1. Pt(111) without adsorbates, one impact of a neutral 4 eV Xe atom, projectile launched 45° from the normal, aimed to miss one top-layer platinum atom by 1.40 Å and another by 1.12 Å, 0 K substrate, depths taken from the highest host atom, negative above it: r²SCAN molecular dynamics (remark: one trajectory, not a mean) E_kin,slab(t = 1.3 fs) 0.00 eV, E_kin,slab(t = 27.2 fs) 0.00 eV, E_kin,slab(t = 53.7 fs) 0.00 eV, E_kin,slab(t = 80.2 fs) 0.00 eV, E_kin,slab(t = 107.4 fs) 0.01 eV, E_kin,slab(t = 136.8 fs) 0.11 eV